Simulation summary

hexagonal AlB3N4 (space group No. 187) was studied in LDA, where its atomic volume equals 10 Å^3/atom. Within LDA, PtCuAl4 (space group P4/mmm) is found to have a density of states within about 0.2 eV of the Fermi energy of 0.360 states/eV per atom. cubic BaO3Ta (space group No. 221) was studied in AM05, where its density of states within about 0.2 eV of the Fermi energy equals 0.226 states/eV per atom. Within GFN1-xTB (tight binding), monoclinic AsIn2P (space group No. 6) (Pm ordered phase, 56% dissimilar pairs) is found to have a configurational energy relative to the ordered Pm structure containing 44% unlike pairs of -3.215 meV atom⁻¹. Within MACE-MPA-0 (machine-learned potential), trigonal Mo2RuSi6 (space group No. 164) (P = 6 GPa) is found to have an atomic volume of 14 Å^3/atom. Within AM05, rhombohedral Cu3PS3 (space group No. 161) is found to have a hole eff. mass (directional harmonic avg.) of 0.617 m_0. Within PET-OMat-S (machine-learned potential), NiCuZn2 (space group Pmmm) (+1.2% biaxial strain in the (010) plane) is found to have a lowest q = 0 optical phonon frequency ν_opt (minus sign if imaginary) of 132.9 cm-1. monoclinic BN2Sb (space group No. 12) was studied in rVV10, where its average distance from the Sb site to its 3 nearest neighbors equals 2.063 angstrom. cubic Au3Sn (space group No. 221) was studied in LDA, where its atomic volume equals 18 Å^3/atom. Within r2SCAN+rVV10, trigonal BiGeSb3Te7 (space group No. 156) ((0001) biaxial strain, ε = -0.75%) is found to have a strain along the (0001) plane normal of 0.834 %. Within PBEsol, half-Heusler PdSbSc ((110) biaxial strain, ε = +2.25%) is found to have a calculated density of 7.096 g/cm^3, an avg. NN distance r_NN of 2.725 angstrom, a smallest first-neighbour distance of scandium of 2.721 angstrom, a distance from scandium to the furthest atom in its first coordination sphere of 2.777 angstrom and a strain along the (110) plane normal of -1.826 %. orthorhombic AsAuO6Sn2 (space group No. 25) was studied in PBE, where its theoretical lowest direct band-gap energy E_dir equals 0.451 eV.